Simulation summary

With vdW-DF2, we obtain for Pb₃SnMgTe₅ [R3m, no. 160] (-1% uniaxial strain along [11-20]) an average electron effective mass of 0.15 mₑ. Calculations on ScMnBr₅ [C2/c, no. 15] with DFT-PBEsol (remark: doubtful) yield an average electron effective mass of 1.97 mₑ. With TASK, we obtain for BaSBr [C2/m] an average electron effective mass of 1.20 mₑ. Calculations on tin disulfide [R3̄m, no. 166] (at 3 GPa) with r²SCAN+D3(BJ) yield an average electron effective mass of 0.40 mₑ. With DFT-PBEsol, we obtain for Al4As3Sb [I-42m] an average electron effective mass of 0.17 mₑ. Calculations on Rb₃KIn₄Bi₄H₄ [R3m, no. 160] with DFT-HSE06 yield an average electron effective mass of 0.03 mₑ. With vdW-DF2, we obtain for CsSe3 [P-1] (on the lattice of CsS3) an average electron effective mass of 0.68 mₑ. Calculations on Ca₃Zn₂CdS₃Se₃ [Cm, no. 8] with DFT-r2SCAN yield an average electron effective mass of 0.24 mₑ. Calculations on BaSrCa₂Sb₂O [I4mm, no. 107] with AK13 yield an average electron effective mass of 0.32 mₑ. Calculations on NaCaIrH6 [P42/mmc] with DFT-PBEsol (remark: doubtful) yield an average electron effective mass of 0.53 mₑ. With DFT-HSE06, we obtain for BaAg₂HfTeS₂Se [P1, no. 1] an average electron effective mass of 0.91 mₑ. Calculations on C6H18Cr2N12 [R-3] (at 2 GPa) with DFT-r2SCAN yield an average electron effective mass of 3.17 mₑ.